Calculated properties

| Crystal | Space group | Case | Functional | Result |
|---|---|---|---|---|
| TiPtGe | No. 187 | - | AM05 | density of states within about 0.2 eV of the Fermi level 0.456 states/eV per atom |
| Rh3NiGa2 | No. 164 | - | r²SCAN | density of states within about 0.2 eV of the Fermi level 0.491 states/eV per atom; largest spin moment on one atom 1.043 μB |
| ordered Sr0.25Ca0.75Ge | No. 8 | -2% strain applied along the [100] axis | OFR2 | density of states within about 0.2 eV of the Fermi level 0.389 states/eV per atom |
| SrCuPtSn2 | No. 119 | lattice parameters set to SrCuPtGe2 values | optPBE-vdW | density of states within about 0.2 eV of the Fermi level 0.442 states/eV per atom |
| Ta4V3 | No. 191 | - | r²SCAN+SOC | density of states within about 0.2 eV of the Fermi level 0.888 states/eV per atom |
| InMnVH6 | No. 149 | - | LDA+U | density of states within about 0.2 eV of the Fermi level 0.030 states/eV per atom; spin polarisation near the Fermi level -16.98 %; largest spin moment on one atom 1.654 μB |
| PdAu | No. 166 | - | LDA | density of states within about 0.2 eV of the Fermi level 0.721 states/eV per atom; mean Fermi velocity 4.714 10⁵ m/s; Drude plasma energy (mean over directions) 5.975 eV; Drude plasma energy (in the basal plane) 6.070 eV; Drude plasma energy (along c) 5.780 eV; resistivity times mean free path, ρλ (mean over directions) 9.125 10⁻¹⁶ Ω m² |
| ScAu2Cd | Fm-3m | - | HSE12s | density of states within about 0.2 eV of the Fermi level 0.412 states/eV per atom; mean Fermi velocity 8.801 10⁵ m/s |
| W2IrCu | Cmmm | - | BEEF-vdW | density of states within about 0.2 eV of the Fermi level 0.628 states/eV per atom; Drude plasma energy (mean over directions) 5.944 eV; resistivity times mean free path, ρλ (mean over directions) 8.661 10⁻¹⁶ Ω m² |
| ScTa3Zr2 | No. 189 | - | HSE06 | density of states within about 0.2 eV of the Fermi level 0.896 states/eV per atom |
| A15-type V3Ge | - | - | GAM | density of states within about 0.2 eV of the Fermi level 1.498 states/eV per atom |
| ordered AuNiAs0.5P0.5 | No. 99 | - | r²SCAN | density of states within about 0.2 eV of the Fermi level 0.608 states/eV per atom; Drude plasma energy (mean over directions) 5.575 eV; Drude plasma energy (in the basal plane) 5.816 eV; Drude plasma energy (along c) 5.059 eV; resistivity times mean free path, ρλ (mean over directions) 9.458 10⁻¹⁶ Ω m²; resistivity times mean free path, ρλ (in the basal plane) 8.970 10⁻¹⁶ Ω m² |